Computed values

DFT (PBEsol) gives Pt2Ga3 (P-3m1) (remark: doubtful) a N(E) within ~0.2 eV of EF of 0.231 states/eV per atom. DFT (PBEsol) predicts that trigonal N2VZr (#164) (-4.5% biaxial strain parallel to (0001)) has a N(E) within ~0.2 eV of EF of 0.538 states/eV per atom, an average Fermi velocity of 3.863 10⁵ m/s, an E(ε) − E(0) of 61.70 meV atom⁻¹ and an average in-plane stress (tensile positive) of -23.70 GPa. DFT-LDA predicts that hexagonal Ag2B3 (#194) (remark: doubtful) has a N(E) within ~0.2 eV of EF of 0.342 states/eV per atom. PBEsol+SOC gives antiperovskite AlCLa3 (+1.5% biaxial strain parallel to (001)) a N(E) within ~0.2 eV of EF of 0.780 states/eV per atom. r2SCAN+rVV10 predicts that tetragonal AlCuO2 (#123) (remark: doubtful) has a N(E) within ~0.2 eV of EF of 0.197 states/eV per atom. DFT-LDA gives monoclinic Ge4NiPd2Pt (#6) (-2.4% biaxial strain parallel to (001)) a N(E) within ~0.2 eV of EF of 0.337 states/eV per atom, an E(ε) − E(0) of 11.15 meV atom⁻¹ and an average in-plane stress (tensile positive) of -5.066 GPa. DFT (PBEsol) predicts that monoclinic GeNi3PdSi3 (#6) (+1% biaxial strain parallel to (100)) has a N(E) within ~0.2 eV of EF of 0.280 states/eV per atom, an E(ε) − E(0) of 2.173 meV atom⁻¹ and an average in-plane stress (tensile positive) of 2.607 GPa. DFT (PBE) predicts that rhombohedral BiO3Ru (#161) (+2% biaxial strain parallel to (11-20)) has a N(E) within ~0.2 eV of EF of 0.668 states/eV per atom.